DFT results

gallium-doped wurtzite AlN (66.7% of cation sites) (0 GPa, Ga32Al16N48 quasirandom supercell, single configuration) was studied in r2SCAN+rVV10, where its Bader charge of Ga (average) equals 1.67 e, its Bader charge of Al (average) equals 2.50 e and its Bader charge of N (average) equals -1.94 e.